Calculated properties

YZnAl in P6<sub>3</sub>/mmc, hexagonal, -2.4% biaxial strain parallel to (0001)
functional: r2SCAN meta-GGA
ε<sub>⊥</sub> (normal to the (0001) plane): 2.469 %

TiCu<sub>2</sub>Al in P6<sub>3</sub>/mmc, hexagonal, -0.75% biaxial strain parallel to (0001)
functional: r2SCAN meta-GGA
ε<sub>⊥</sub> (normal to the (0001) plane): 0.422 %

Y2Ga2Se in R-3m, +3% biaxial strain in the (0001) plane
functional: r2SCAN meta-GGA
ε<sub>⊥</sub> (normal to the (0001) plane): -2.176 %

epsilon-TiO, -0.75% biaxial strain parallel to (0001)
functional: r2SCAN meta-GGA
ε<sub>⊥</sub> (normal to the (0001) plane): 0.483 %

4H(a)-TaSe<sub>2</sub>, +1.5% biaxial strain parallel to (0001)
functional: r2SCAN+D3(BJ)
ε<sub>⊥</sub> (normal to the (0001) plane): -0.497 %

Ta<sub>2</sub>NbN<sub>3</sub> in P-6, hexagonal, +1.5% biaxial strain parallel to (0001)
functional: r2SCAN meta-GGA
ε<sub>⊥</sub> (normal to the (0001) plane): -0.709 %

TiSe2 in R-3m, +1.6% biaxial strain in the (0001) plane
functional: r2SCAN+D3(BJ)
ε<sub>⊥</sub> (normal to the (0001) plane): -0.819 %

VPd3 in P63/mmc, +0.75% biaxial strain in the (0001) plane
functional: DFT (PBEsol)
ε<sub>⊥</sub> (normal to the (0001) plane): -0.567 %